Na3CoCr3O8 (space group R-3m); r2SCAN+U; me* 2.10 m₀
HfAlSi (space group Cmcm); r2SCAN meta-GGA; number of electrons in occupied 5d states per Hf atom 3.3; centroid of the occupied Hf 5d PDOS (EF = 0) -2.87 eV; number of electrons in occupied 3p states per Al atom 2.1; centroid of the occupied Al 3p PDOS (EF = 0) -5.17 eV; number of electrons in occupied 3p states per Si atom 3.0; centroid of the occupied Si 3p PDOS (EF = 0) -4.13 eV
Ga3AlSe4 (space group P63mc); r2SCAN+rVV10; hull distance 17 meV/atom; atomization energy per atom 3.67 eV/atom; theoretical density 4.65 g/cm³
NiNb4C2S4 (space group P2/m); r2SCAN meta-GGA (remark: metallic, and in good metals electrons carry most of the heat); bulk/shear modulus ratio 1.61; longitudinal sound velocity 6.44 km/s; shear sound velocity 3.76 km/s; average speed of sound 4.17 km/s; Debye temperature TD 506 K; minimum lattice thermal conductivity 1.3 W/mK
Ti3Cr2Si3 (space group P63/mcm); r2SCAN meta-GGA; perceptual lightness L* 79; CIELAB a* 1; b* value 1; chroma C* 1
CoNi2 (space group C2/m); r2SCAN meta-GGA; log-log slope of magnetic moment versus volume 0.55; bulk modulus (K) 222 GPa
Ca5Cu2Sn5 (space group Immm); r2SCAN meta-GGA; imaginary part of the interband dielectric function at 3 eV 14; imaginary part of the interband dielectric function at 5 eV 5.5
Sr3NiScO6 (space group C2/c); r2SCAN+U; effective density of states for holes at T = 300 K 2.3e+20 cm⁻³; valence-band separation Ev1 − Ev2 within the VBM spin channel 0.00 eV; ΔE to VB top of opposite spin 0.81 eV
Hf3IrCu2Al3 (space group P-62m); r2SCAN meta-GGA; Fermi-level DOS including spin-orbit effects 0.61 per eV per atom; cohesive energy with SOC 5.42 eV/atom
Ba4AsI2Cl (space group P2/m); r2SCAN+rVV10; unscreened Drude plasma energy 3.00 eV; minimum unscreened plasma energy over polarizations 2.77 eV; energy of the lowest plasmon mode 1.66 eV; optical transparency window width ΔE above the plasmon 0.60 eV; solar absorptance αs (opaque) 62 %; visible light transmittance of a 10 nm film 83 %
Hf3Pt12Au (space group P4/mmm); r2SCAN meta-GGA; Hf–Pt nearest-neighbor distance 2.75 Å; closest Pt–Pt contact distance 2.81 Å; Pt–Au nearest-neighbor distance 2.83 Å
YNiCu2Ga (space group Imm2); r2SCAN meta-GGA; R at λ = 450 nm 60 %; R at λ = 550 nm 61 %; R at λ = 633 nm 65 %; R at λ = 650 nm 66 %
MgFe4P12O36 (space group P1); HSE06 hybrid DFT; calculated band-gap energy 0.00 eV
C12H14AgN7O3 (space group C2/c); r2SCAN+rVV10; energy separation between the two highest valence bands 0.20 eV
Ba2Pd6SbP (space group R-3m); r2SCAN meta-GGA; second-order elastic constant C11 129 GPa; second-order elastic constant C12 65.4 GPa; second-order elastic constant C13 75.7 GPa; second-order elastic constant C33 111 GPa; second-order elastic constant C44 29.6 GPa; second-order elastic constant C14 -11.3 GPa
ScMgRh4In2 (space group P4/mmm); r2SCAN meta-GGA; electric field gradient asymmetry η at the rhodium nucleus 0.43
TlCeMnS3 (space group Pnma); r2SCAN meta-GGA; EFG Vzz (Tl) -5.42 ×10²¹ V/m²; electric field gradient asymmetry η at the thallium nucleus 0.26; EFG Vzz (Mn) 4.54 ×10²¹ V/m²; electric field gradient asymmetry η at the manganese nucleus 0.21; abs(CQ) for Mn 36.2 MHz; max. NQR freq. (Mn) 10.8 MHz
alpha-KHF2 (space group I4/mcm); r2SCAN meta-GGA; EFG Vzz (K) 0.046 ×10²¹ V/m²; electric field gradient asymmetry η at the potassium nucleus 0.00; abs(CQ) for K 0.068 MHz; max. NQR freq. (K) 0.034 MHz; EFG Vzz (H) 0.78 ×10²¹ V/m²; electric field gradient asymmetry η at the hydrogen nucleus 0.04
Y2Zn2In (space group P4/mbm); r2SCAN meta-GGA (remark: metallic, and in good metals electrons carry most of the heat); bulk/shear modulus ratio 2.04; longitudinal sound velocity 4.32 km/s; shear sound velocity 2.35 km/s; average speed of sound 2.62 km/s; Debye temperature TD 276 K; minimum lattice thermal conductivity 0.63 W/mK
Cs4UO2(CO3)3 (space group C2/c); r2SCAN shifted to the HSE06 gap; zero-frequency electronic refractive index 1.64; optical dielectric constant 2.70; refractive index at 589 nm 1.67; long-wavelength refractive-index anisotropy 0.072; optical anisotropy Δn (589 nm) 0.084; Abbe's number 40
PbBeF4 (space group Pnma); HSE06 hybrid DFT; calculated band-gap energy 6.72 eV
In3AlO6 (space group R-3); r2SCAN meta-GGA; number of electrons in occupied 2p states per O atom 5.0; barycentre of the filled part of the O 2p band referenced to the valence band edge Ev -2.12 eV
KFe2Cl6 (space group P-1); HSE06 hybrid DFT; calculated band-gap energy 1.78 eV
Np3AmO8 (space group R-3m); r2SCAN meta-GGA; magnetization 1.03 T; spin polarisation at the Fermi level 100 %